First-principles data

Formula  System  Method  Remark  Energy of dissociation at 0 K [eV]
the gas-phase dissociation AsMe2(OSiMe3)⁻ (in loosely held pieces) → AsMe(OSiMe3)⁻ + CH3  -  ωB97M-V//ωB97X-D3(BJ)  not checked against measurements; the ion is at best metastable  1.52
gas-phase dissociation Ga(OH)(Me-amd)2⁺ → Ga(OH)(Me-amd)⁺ + Me-amd  Me-amd: N,N'-dimethylacetamidinato  ωB97M-V//ωB97X-D3(BJ)  not checked against measurements  2.42
gas-phase dissociation TeH(hmds)⁺ → Te(hmds) + H⁺  hmds: bis(trimethylsilyl)amido  ωB97M-V//ωB97X-D3(BJ)  not checked against measurements  8.72
gas-phase dissociation SiF3(hmds)⁺ → SiF3 + hmds⁺ (rearranged)  hmds: bis(trimethylsilyl)amido  ωB97M-V//ωB97X-D3(BJ)  not checked against measurements  2.00
the gas-phase dissociation MgCl(NEtMe)⁺ → MgCl + NEtMe⁺ (rearranged)  -  ωB97M-V//ωB97X-D3(BJ)  not checked against measurements  0.70
gas-phase dissociation LaH(NEtMe)2⁺ → La(NEtMe)2 + H⁺  -  ωB97M-V//ωB97X-D3(BJ)  not checked against measurements  9.75
the gas-phase dissociation ZrPh(OMe)3⁻ → Zr(OMe)3 + Ph⁻  -  ωB97M-V//ωB97X-D3(BJ)  not checked against measurements; the ion is at best metastable  2.27
gas-phase dissociation MoO2Cl2(thf)⁺ (in loosely held pieces) → MoOCl2(thf) + O⁺  thf: tetrahydrofuran  ωB97M-V//ωB97X-D3(BJ)  not checked against measurements; a ground state's spin is unsure  9.67
gas-phase dissociation MgCpPh⁻ → MgCp⁻ + Ph  -  ωB97M-V//ωB97X-D3(BJ)  not checked against measurements  2.23
gas-phase dissociation Pt(MeCp)Me2(NH2)⁺ → Pt(MeCp)Me2 + NH2⁺  -  ωB97M-V//ωB97X-D3(BJ)  not checked against measurements  6.34
the gas-phase dissociation SbCl3(thf)⁺ → SbCl2(thf) + Cl⁺  thf: tetrahydrofuran  ωB97M-V//ωB97X-D3(BJ)  not checked against measurements  7.33
gas-phase dissociation AsMe2(NHtBu)⁺ → AsMe2 + NHtBu⁺ (rearranged)  -  ωB97M-V//ωB97X-D3(BJ)  not checked against measurements  0.18